Formula, Symmetry, Case, Functional, Remark, Result
nickel silicide (Ni4Si), I4/m, "(110) facet, 11.5 Å thick layer", HSE06 hybrid DFT, -, calculated band gap 0.0 eV
LaHCl2, R3m, "neutral La vacancy, 28-atom cell", HSE06+D3(BJ), -, calculated gap between filled and empty levels 2.723 eV; net spin moment of the cell 1 μB
Al3As2Sb, P63mc, "Sn incorporated on the As sublattice (SnAs) (site 1 of 2), 1/16 substitution", DFT (PBEsol), "doubtful: the k-mesh, or the interpolation on it, may be too coarse", net spin moment of the cell 0.421 μB; largest spin moment on one atom 0.037 μB
barium scandium oxide (Ba3Sc4O9), R-3m, "Ti incorporated on the Sc sublattice (TiSc) (site 2 of 2), 1/12 substitution", DFT (PBEsol), -, substitution energy 1.6 eV